otherwise clean (110)-oriented GaAs surface, reaction CH3* + H* → CH4(g) (recombinative desorption) at two bonded surface atoms (Al-CH3 and As-H), in-plane supercell area 1.35 nm² | HSE06-D3(BJ)//r2SCAN+rVV10 (remark: r2SCAN+rVV10 missed its lab check on barriers; a higher saddle may lie on the way) | activation barrier: 1.50 eV | reverse barrier (from the adsorbed products): 1.58 eV
amorphous Si3N4 surface bearing 4.3 fluorine atoms and 4.3 NH groups per square nanometer, etch step (*N)2(*NH)SiF + HF(g) → (*N)(*NH)SiF2 + *NH (HF breaking the Si-N back bond (to *N)), central Si with r(Si–F) = 1.59 Å and r(Si–N) = 1.69, 1.80, 1.84 Å before reaction, scissile bond 1.80 Å, A_cell = 1.16 nm² | rev-vdW-DF2//r2SCAN+rVV10 (remark: r2SCAN+rVV10 missed its lab check on barriers; its edge-sharing tetrahedra may be unusually reactive; one patch of a glass that a learned potential made; one site of one small amorphous model; the surface is metastable, as it has a lower form) | activation barrier (from the adsorbed state): 1.16 eV | transition-state energy (relative to the separated reactants): 0.69 eV
bare cubic zinc-blende ZnS(110), etch step *Zn + *SH + HBr(g) → *Zn-Br + H2S(g) (HBr turning SH into H2S; once the site has reacted with 1 HBr), 1.22 nm² slab cell | ωB97M-V//r2SCAN+rVV10 (remark: not checked against measurements; a higher saddle may lie on the way; a lower path may exist; the barrier may be largely the molecule's release from another site; the saddle may be that of another motion) | activation barrier (from the adsorbed state): 0.73 eV | transition-state energy (relative to the separated reactants): 0.28 eV | reverse barrier (from the adsorbed products): 1.55 eV | overall barrier (largest rise from any state to a later one, desorption included): 0.96 eV
amorphous SiO2 with 4.1×10¹⁴ OH/cm², reaction O-H* + O-GeF3* → (O)2GeF2* + HF (later ligand exchange; following O-H* + GeF4 → O-GeF3* + HF; the grafted Ge is bonded to one O and one OH of the surface), in-plane supercell area 1.45 nm² | RPBE//r2SCAN+rVV10 (remark: r2SCAN+rVV10 missed its lab check on barriers; one patch of a glass that a learned potential made) | activation barrier: 0.96 eV | reverse barrier (from the adsorbed products): 0.60 eV
HfF4 (-111) surface, ligand transfer F* + AlCl(CH3)2 → Cl* + AlF(CH3)2, which hands Cl to a top Hf atom (originally bonded to 6 F), 1.78 nm² slab cell | rev-vdW-DF2//r2SCAN+rVV10 (remark: r2SCAN+rVV10 missed its lab check on barriers; a higher saddle may lie on the way; a lower path may exist) | activation barrier (from the adsorbed state): 0.19 eV | transition-state energy (relative to the separated reactants): -1.18 eV | reverse barrier (from the adsorbed products): 0.11 eV
OH-terminated Si(111) (one OH per top-layer Si), etch step (*Si)3Si(OH) + HF(g) + H2O(g) → (*Si)3SiF + H2O(g) + H2O(g) (HF replacing OH, with H2O as the proton's relay), A_cell = 1.15 nm² | RPBE//r2SCAN+rVV10 (remark: r2SCAN+rVV10 missed its lab check on barriers; a higher saddle may lie on the way) | activation barrier (from the adsorbed state): 1.10 eV | transition-state energy (relative to the separated reactants): 0.28 eV | reverse barrier (from the adsorbed products): 1.13 eV | overall barrier (largest rise from any state to a later one, desorption included): 1.10 eV
hydrogenated amorphous silicon, with 10% H (modelled as H12Si108), reaction Si-Si + HCl → Si-Cl + H-Si of one molecule with one Si-Si bond, at one 2.29 Å bond picked for a low transition state, with the attacked Si bonded to 4 Si, and the leaving Si to 4 Si at angles of 62°, 111° and 138° to the bond | r2SCAN on r2SCAN+rVV10 geometries (remark: barely checked against measurements; a learned potential made the glass; probably about 0.2 eV too low, to judge by coupled cluster on molecules; the attacked bond doesn't fully break) | activation barrier (from the molecule's lowest state beside the bond): 0.12 eV
pristine NiAl(110) surface, etch step CHF3(g) → CHF (on 1 Ni) + 2 F (each on 1 Al) (CHF3 breaking its C-F bond), 0.92 nm² slab cell | r2SCAN+rVV10 (remark: not checked against measurements; its electronic state is in doubt) | activation barrier (from the adsorbed state): 1.03 eV | transition-state energy (relative to the separated reactants): 0.84 eV | reverse barrier: 2.30 eV | overall barrier (largest rise from any state to a later one): 1.03 eV
non-crystalline AlOF, ligand transfer F* + Al(C2H5)3 → C2H5* + AlF(C2H5)2, which hands C2H5 to a top Al atom (originally bonded to 4 F and 2 O), 1.39 nm² slab cell | rev-vdW-DF2//r2SCAN+rVV10 (remark: r2SCAN+rVV10 missed its lab check on barriers; a higher saddle may lie on the way; a lower path may exist; one site of one small amorphous model; the saddle may be that of another motion; the starting site has a lower form) | activation barrier (from the adsorbed state): 1.37 eV | transition-state energy (relative to the separated reactants): 0.29 eV | reverse barrier (from the adsorbed products): 1.43 eV
diamond(100)-2×1 with two H per surface dimer, one on each atom, etch step (*C)2(*CH)CH → the surface without it + CH2(g) (CH2 leaving, with its neighbour's H), 1.01 nm² slab cell | ωB97M-V//r2SCAN+rVV10 (remark: r2SCAN+rVV10 missed its lab check on barriers; a spin crossing wasn't calculated; for the first to leave a perfect terrace; its electronic state is in doubt; no saddle was found; other bonds change too) | activation barrier: 11.44 eV
rutile TiO2 (110) with no adsorbates, reaction SiH3(NiPr2) → SiH3* + NiPr2* (dissociative adsorption), in-plane supercell area 1.15 nm² | HSE06-D3(BJ)//r2SCAN+rVV10 (remark: r2SCAN+rVV10 missed its lab check on barriers; sensitive to the slab's thickness) | activation barrier (from the adsorbed state): 0.99 eV | transition-state energy (relative to the separated reactants): -0.24 eV | reverse barrier: 1.63 eV | overall barrier (largest rise from any state to a later one): 0.99 eV
fluorinated α-phase Al2O3(0001) with 10.2 F per square nanometre, ligand transfer F* + SiCl3(CH3) → Cl* + SiFCl2(CH3), which hands Cl to a top Al atom (originally bonded to 2 O and 2 F), 1.37 nm² slab cell | RPBE//r2SCAN+rVV10 (remark: r2SCAN+rVV10 missed its lab check on barriers; the barrier may be largely the molecule's release from another site; the starting site has a lower form) | activation barrier (from the adsorbed state): 0.53 eV | transition-state energy (relative to the separated reactants): 1.00 eV | reverse barrier (from the adsorbed products): 0.32 eV
bare HfO2(-111) (monoclinic), reaction H2S → SH* + H* (dissociative adsorption), A_cell = 1.31 nm² | RPBE//r2SCAN+rVV10 (remark: r2SCAN+rVV10 missed its lab check on barriers) | activation barrier (from the adsorbed state): 0.05 eV | transition-state energy (relative to the separated reactants): -0.18 eV | reverse barrier: 0.41 eV
adsorbate-free GaP(001)-2×4 with mixed dimers, reaction H2S(g) → SH* + H* (dissociative adsorption; SH goes to the Ga atom and H to the P atom) at the two atoms of one dimer (bare Ga and bare P), A_cell = 2.36 nm² | r2SCAN+rVV10 (remark: this method missed its lab check on barriers) | activation barrier (from the adsorbed state): 0.27 eV | transition-state energy (relative to the separated reactants): -0.31 eV | reverse barrier: 0.99 eV
bare Ir(111) facet, reaction RuO4 → RuO3* + O* (dissociative adsorption), in-plane supercell area 1.02 nm² | rev-vdW-DF2//r2SCAN+rVV10 (remark: r2SCAN+rVV10 missed its lab check on barriers; a barrierless path may exist; a lower path may exist) | activation barrier (from the adsorbed state): 0.39 eV | transition-state energy (relative to the separated reactants): -2.41 eV | reverse barrier: 0.36 eV
non-crystalline Y2Si2O7, reaction Si-O + NH3 → Si-NH2 + H-O of one molecule with one Si-O bond, single site picked for low TS energy, d(Si–O) = 1.61 Å, attacked Si coordination 4 O, leaving O coordination 1 Si + 2 Y, angles to the bond at that O = 88°, 141° | r2SCAN+rVV10 (remark: barely checked against measurements; a learned potential made the glass; other bonds change too; probably about 0.2 eV too low, to judge by coupled cluster on molecules; the search is unsure in glasses with a metal; the highest of 2 saddles; includes the molecule's move from another atom, where it may react more easily; the attacked bond doesn't fully break) | activation barrier (from the molecule's lowest state beside the bond): 1.17 eV